Calculated properties

- hexagonal Fe1 Sb2 Y6 (space group P6̄2m, #189), point defect Si_Sb, site fraction 1/6: MS-B86bl density of states within about 0.4 eV of the Fermi energy 0.935 states/eV per atom, total magnetic moment per cell 0.001 μ_B, largest single-site spin moment (m_max) 2.036 μ_B
- tetragonal ordered Ca₂Ir₂GaSi₀.₅Ge₀.₅ (space group I4mm, #107): DFT-LDA density of states within about 0.4 eV of the Fermi energy 0.441 states/eV per atom
- Zr7TaC4N4 (space group Pm): TM density of states within about 0.4 eV of the Fermi energy 0.318 states/eV per atom
- trigonal Ge2 Si1 Ti6 (space group P31m, #157): GGA-PBEsol density of states within about 0.4 eV of the Fermi energy 0.707 states/eV per atom
- hexagonal Al1 Nb1 Ni2 (space group P6₃/mmc, #194): r²SCAN+rVV10 density of states within about 0.4 eV of the Fermi energy 0.518 states/eV per atom
- cubic Au7 Rh1 (space group Fm3̄m, #225), point defect Ag_Au (next to 12 Au), site fraction 1/28: GGA-PBEsol density of states within about 0.4 eV of the Fermi energy 0.574 states/eV per atom
- hexagonal Al1 Au1 (space group P6̄m2, #187): r²SCAN+D4 density of states within about 0.4 eV of the Fermi energy 0.282 states/eV per atom
- monoclinic Ca2 In7 La4 Sn1 Sr2 (space group Cm, #8), middle dopant pair: r²SCAN+SOC density of states within about 0.4 eV of the Fermi energy 0.604 states/eV per atom
- cubic Al1 Co2 Mn1 (space group Fm3̄m, #225): HISS density of states within about 0.4 eV of the Fermi energy 0.271 states/eV per atom, degree of spin polarisation around E_F -13.46 %, largest single-site spin moment (m_max) 4.163 μ_B
- tetragonal Ca2 Pt3 Ru1 Si4 (space group P4̄m2, #115): HISS density of states within about 0.4 eV of the Fermi energy 0.284 states/eV per atom
- hexagonal Al1 Fe6 Ge1 (space group P6̄m2, #187), neutral point defect V_Fe (site 1 of 2), calculated in a cell of 24 atoms: DFT-LDA density of states within about 0.4 eV of the Fermi energy 0.915 states/eV per atom, degree of spin polarisation around E_F -33.79 %, total magnetic moment per cell 36.52 μ_B, largest single-site spin moment (m_max) 2.251 μ_B
- Sn2GeSi (space group Pm), Bi substituting for Sn (site 4 of 6), 1 in 12: HSE density of states within about 0.4 eV of the Fermi energy 0.129 states/eV per atom
- tetragonal Al1 Co6 Ti1 (space group P4/mmm, #123), neutral point defect V_Co (next to 8 Co and 4 Ti), calculated in a cell of 32 atoms: GGA-PBEsol density of states within about 0.4 eV of the Fermi energy 1.290 states/eV per atom, degree of spin polarisation around E_F -58.47 %, total magnetic moment per cell 23.96 μ_B, largest single-site spin moment (m_max) 1.444 μ_B
- cubic Ag1 Bi1 In1 (space group F4̄3m, #216), neutral point defect V_Ag, calculated in a cell of 24 atoms: GGA-PBEsol density of states within about 0.4 eV of the Fermi energy 0.522 states/eV per atom
- trigonal ordered TaMoS₂.₅Se₁.₅ (space group P3m1, #156), neutral point defect S_Se (site 2 of 3), calculated in a cell of 48 atoms: r²SCAN+D3(BJ) (remark: doubtful: the cells may differ in a second way, such as a distortion that only some of them made, so their differences needn't come from the stated change) density of states within about 0.4 eV of the Fermi energy 0.335 states/eV per atom
- NaCl-type manganese mononitride, point defect Bi_Mn, site fraction 1/16: HSE (remark: not the ground state) density of states within about 0.4 eV of the Fermi energy 0.206 states/eV per atom, degree of spin polarisation around E_F 95.93 %, largest single-site spin moment (m_max) 3.947 μ_B